DFT results

amorphous SiO2 with 4.1 OH per nm², reaction [C6H4N3]* + HfCp(NMe2)3 → NMe2* + [C6H4N3]Hf(C5H5)(NMe2)2 (HfCp(NMe2)3 = (cyclopentadienyl)tris(dimethylamido)hafnium) at a full inhibitor layer of benzotriazole (bound by benzotriazole + OH* → C6H4N3* + H2O; 2.1 per nm²), less one molecule per cell,, 1.45 nm² cell, gas at 10 Pa
functional: transition-state theory on r2SCAN+rVV10
remark: not checked against measurements; an unconfirmed saddle; one patch of a glass that a learned potential made; the reference layer relaxed to a lower form; the slab has a lower form; with estimated vibrations
log10 of the net rate per site in s⁻¹ at 150 °C, ignoring competing reactions: -4.0
log10 of the net rate per site in s⁻¹ at 250 °C, ignoring competing reactions: -4.2
log10 of the net rate per site in s⁻¹ at 350 °C, ignoring competing reactions: -4.4

*SiBr2I → *SiBrI + *Br on Mo3Si(110) (Si-terminated)
functional: optB88-vdW//rev-vdW-DF2
remark: the same calculation in rev-vdW-DF2 missed its lab check
E_TS − E_IS, with the adsorbed reactant as initial state: 0.25 eV

gas-phase reaction TiBr4 + NH3 → TiBr3(NH2) + HBr
functional: ωB97M-V//PBE0-D3(BJ)
remark: not checked against measurements
reaction enthalpy at 298 K: 54.9 kJ mol⁻¹
free energy change ΔG for the reaction at 298 K, 1 bar: 45 kJ mol⁻¹
free energy change ΔG for the reaction at 500 K, 1 bar: 38 kJ mol⁻¹
free energy change ΔG for the reaction at 700 K, 1 bar: 29 kJ mol⁻¹

amorphous ternary oxide containing indium and gallium in a mole ratio of 1 to 2, O atom (neighbours Ga at 1.86 Å (which has 4 O), Ga at 1.96 Å (5 O), Ga at 2.17 Å (5 O), In at 2.28 Å (7 O)), defect-free, melt-quenched sample 1
functional: r2SCAN
remark: not checked against measurements; a learned potential made the glass
initial-state O 1s core-level shift (CLS) from the mean O binding energy in the defect-free film: 0.09 eV